Simulation summary

orthorhombic GeSiO₄ (Cmmm, #65), Br_O defect (next to 1 Ge and 2 Si), sublattice concentration 1/16
functional: DFT (PBEsol)
substitutional energy: 7.21 eV

Ca2MgO3 (P-3m1), S substituting for O (next to 3 Ca and 3 Mg), 1 in 12
functional: DFT (r2SCAN)
substitutional energy: 3.40 eV

tetragonal Cr₂MnPd₉ (P4/mmm, #123), Cu_Pd defect (site 3 of 4), sublattice concentration 1/36
functional: MACE-MPA-0 (machine-learned potential)
substitutional energy: 0.08 eV

tetragonal YGeS (I4/mmm, #139), Si_Ge defect, sublattice concentration 1/10
functional: DFT (PBEsol)
substitutional energy: 0.18 eV

Sr2PtH4 (I4/mmm), Ag substituting for Pt, 1 in 5
functional: WC
remark: doubtful: it includes the strain energy of another functional's geometry
substitutional energy: 1.41 eV

monoclinic TaSn₃S₄Se₄ (Pm, #6), Cl_Se defect (site 1 of 3), sublattice concentration 1/8
functional: rVV10
substitutional energy: -1.24 eV

monoclinic LiBi₃O₄At₂ (C2, #5), Cl_O defect, sublattice concentration 1/12
functional: DFT (r2SCAN)
remark: doubtful
substitutional energy: 2.50 eV

trigonal Ta₂NbWS₈ (P3m1, #156), Cl_S defect (site 4 of 8), sublattice concentration 1/32
functional: PET-MAD-S 1.6 (machine-learned potential)
remark: doubtful: it includes the strain energy of another functional's geometry
substitutional energy: -0.57 eV